First-principles data

Crystal & Symmetry & Case & Method & Remark & Specific surface energy [J m⁻²] & experiment \\
\hline
monoclinic CaScCuSe3 & P2_1/m, #11 & (010) slab, thickness t = 7.7 Å & r2SCAN+D3(BJ) & - & 1.0 & - \\
Ti3MoRh2 & P4/mmm & (110) surface, 6.6 Å film & SevenNet-0 (machine-learned potential) & - & 1.7 & - \\
rhombohedral RhPtCu2 & R3m, #160 & (11-20) slab, thickness t = 6.6 Å & GGA-PBEsol & - & 2.3 & - \\
monoclinic K2HgTe2 & C2/m, #12 & (001) slab, thickness t = 8.4 Å & HISS & doubtful: it includes the strain energy of another functional's geometry & 0.1 & - \\
tetragonal Nb4N5 & I4/m, #87 & (100) slab, thickness t = 3.4 Å & PET-OMAD-S (machine-learned potential) & - & 1.9 & - \\
rhombohedral KBiSe2 & R3m, #160 & (11-20) slab, thickness t = 4.2 Å & HSE & - & 0.2 & - \\
tetragonal ordered TiIn0.8Ga0.2 & P4/mmm, #123 & (101) slab, thickness t = 11.6 Å & SevenNet-0 (machine-learned potential) & - & 1.4 & - \\
monoclinic ScHf5C6 & C2/m, #12 & (010) slab, thickness t = 4.9 Å & optB88-vdW & doubtful: it includes the strain energy of another functional's geometry & 3.9 & - \\
CaMg5Ag2 & Immm & (100) surface, 7.2 Å film & GGA-PBEsol & - & 0.8 & - \\
monoclinic Cd5ZnO6 & C2/m, #12 & (010) slab, thickness t = 9.8 Å & GGA-PBEsol & - & 1.2 & - \\
hexagonal Ni5Al & P-62m, #189 & (10-10) slab, thickness t = 7.4 Å & GGA-PBEsol & - & 2.8 & - \\
Zn2In3 & P4/mbm & (100) surface, 14.4 Å film & r2SCAN+SOC & - & 0.5 & - \\
cubic ScNi2Sb & Fm-3m, #225 & (110) slab, thickness t = 6.5 Å & GGA-PBEsol & - & 1.3 & - \\
hexagonal Sc2Zn3Al & P6_3/mmc, #194 & (10-10) slab, thickness t = 4.5 Å & MACE-MPA-0 (machine-learned potential) & - & 1.3 & - \\
tetragonal BaGa & I4/mmm, #139 & (100) slab, thickness t = 7.3 Å & HSE & doubtful: it includes the strain energy of another functional's geometry & 0.6 & - \\
tetragonal RaBe2P2 & I4/mmm, #139 & (100) slab, thickness t = 9.4 Å & BEEF-vdW & doubtful: it includes the strain energy of another functional's geometry & 0.9 & - \\
tetragonal WMo8 & I4/mmm, #139 & (100) slab, thickness t = 9.4 Å & EAM (force field) & - & 2.4 & - \\
rhombohedral Au6CuSn12 & R-3, #148 & (10-11) slab, thickness t = 7.7 Å & HSE & doubtful: it includes the strain energy of another functional's geometry & 0.6 & - \\
rhombohedral Cu & R-3m, #166 & (0001) slab, thickness t = 12.4 Å & GGA-PBEsol & - & 1.7 & Cu (Fm-3m): mean surface energy = 1.7 J/m² (approximate, solid-vapour) \\
tetragonal Mg3RhCu2 & P4/mmm, #123 & (110) slab, thickness t = 11.1 Å & r²SCAN & - & 1.3 & - \\
rhombohedral CsIBr2 & R-3m, #166 & (10-10) slab, thickness t = 7.4 Å & r2SCAN+D4+SOC & doubtful: it includes the strain energy of another functional's geometry & 0.1 & - \\
cubic Ba3Pd4Zn4 & I-43m, #217 & (001) slab, thickness t = 7.9 Å & GGA-PBEsol & - & 0.9 & - \\
BaSrTe2 & P4/mmm & (110) surface, 13.6 Å film & GGA-PBEsol & - & 0.3 & - \\
B2 ScZn & Pm-3m & (110) surface, 14.0 Å film & GGA-PBEsol & - & 1.5 & - \\